orthorhombic TiCr5 (Cmmm); r2SCAN; total magnetic moment per atom 0.29 μB per atom
hexagonal Mn2AsP (P-6m2); r2SCAN; total magnetic moment per atom 0.00 μB per atom
monoclinic Y2CuPdO6 (P21/c); r²SCAN+U; total magnetic moment per atom 0.10 μB per atom
tetragonal CuAuO2 (I4122); r2SCAN; total magnetic moment per atom 0.02 μB per atom
monoclinic La3PdN (P2/m); r²SCAN+rVV10; total magnetic moment per atom 0.05 μB per atom
double perovskite La2MnCrO6; r²SCAN+U; total magnetic moment per atom 0.00 μB per atom
trigonal SrFeIO6 (P312); r2SCAN; total magnetic moment per atom 0.00 μB per atom
rhombohedral Ca2ZrNi9 (R-3m); r2SCAN; total magnetic moment per atom 0.19 μB per atom
rhombohedral Rb2Mg3NbF12 (R-3m); r2SCAN; total magnetic moment per atom 0.06 μB per atom
VS2 (Fmm2); r²SCAN+rVV10; total magnetic moment per atom 0.00 μB per atom
orthorhombic GdCuSnSe3 (Cmcm); r2SCAN; total magnetic moment per atom 0.00 μB per atom
tetragonal CoRh2Ga3 (P4/mmm); r2SCAN; total magnetic moment per atom 0.00 μB per atom
triclinic Tl3Fe2I8 (P1); r²SCAN+U+rVV10; total magnetic moment per atom 0.00 μB per atom
monoclinic Y6ScIn3 (P21/m); r2SCAN; total magnetic moment per atom 0.00 μB per atom
orthorhombic Hf6CrRu5 (Immm); r2SCAN; total magnetic moment per atom 0.15 μB per atom
hexagonal CoV3S8 (P63mc); r2SCAN; total magnetic moment per atom 0.17 μB per atom